Calculated properties

* pristine Ru(0001), dimethylbis(methylcyclopentadienyl)hafnium adsorbed on a full inhibitor layer of aniline (bound by aniline → C6H6N* + ½ H2; 1.9 per nm²), 1.57 nm² supercell: rev-vdW-DF2//r2SCAN+rVV10 (remark: not checked against measurements) ΔE$_{ads}$ for the molecularly adsorbed state (negative = stable) -0.83 eV
* TiN (100), bare, (cyclopentadienyl)tris(dimethylamido)zirconium adsorbed on a full inhibitor layer of aniline (bound by aniline → C6H6N* + ½ H2; 4.5 per nm²), less one molecule per cell,, 1.78 nm² supercell: rev-vdW-DF2//r2SCAN+rVV10 (remark: not checked against measurements) ΔE$_{ads}$ for the molecularly adsorbed state (negative = stable) -0.71 eV
* bare W(110), tris(tert-butoxy)(hydroxy)silane adsorbed on a full inhibitor layer of aniline (bound by aniline → C6H6N* + ½ H2; 2.7 per nm²), less one molecule per cell,, 1.48 nm² cell: optB88-vdW//r2SCAN+rVV10 (remark: not checked against measurements) ΔE$_{ads}$ for the molecularly adsorbed state (negative = stable) -1.70 eV
* pristine Cu(111), bis(ethylcyclopentadienyl)ruthenium adsorbed on a full inhibitor layer of (dimethylamino)dimethyl(octyl)silane (bound by SiMe2(nOct)(NMe2) → SiC12H28N* + ½ H2; 1.3 per nm²), 1.48 nm² supercell: rev-vdW-DF2//r2SCAN+rVV10 (remark: not checked against measurements) ΔE$_{ads}$ for the molecularly adsorbed state (negative = stable) -0.68 eV
* amorphous SiO$_{2}$ film surface with an areal OH density of 4.1/nm², trihydrido(trimethylamine)aluminium adsorbed, 1.45 nm² supercell: r2SCAN+rVV10 (remark: not checked against measurements; one patch of a glass that a learned potential made; the slab has a lower form) ΔE$_{ads}$ for the molecularly adsorbed state (negative = stable) -1.17 eV
* F-terminated amorphous HfO$_{2}$ (6.7 F nm⁻²), tricarbonyl(trimethylenemethane)ruthenium adsorbed on a full inhibitor layer of butanethiol (bound by BuSH + F* → C4H9S* + HF; 4.2 per nm²), 1.19 nm² supercell: rev-vdW-DF2//r2SCAN+rVV10 (remark: not checked against measurements; one patch of a glass that a learned potential made; the slab has a lower form) ΔE$_{ads}$ for the molecularly adsorbed state (negative = stable) -0.60 eV
* bare Mo(110), H2 adsorbed on a full inhibitor layer of (diethylamino)trimethylsilane (bound by SiMe3(NEt2) → C4H10N* + SiC3H9*; 1.3 per nm²), 1.54 nm² cell: optB88-vdW//r2SCAN+rVV10 (remark: r2SCAN+rVV10 missed its lab check on layers' densities and losses) ΔE$_{ads}$ for the molecularly adsorbed state (negative = stable) -0.12 eV
* distorted cubic TaN(100), bare, MoO2Cl2 adsorbed on a full inhibitor layer of (dimethylamino)trimethylsilane (bound by SiMe3(NMe2) → SiC5H14N* + ½ H2; 1.9 per nm²), 1.54 nm² supercell: r2SCAN+rVV10 (remark: not checked against measurements; its electronic state is in doubt; the ideal slab's distortion is peculiar to this cell) ΔE$_{ads}$ for the molecularly adsorbed state (negative = stable) -5.90 eV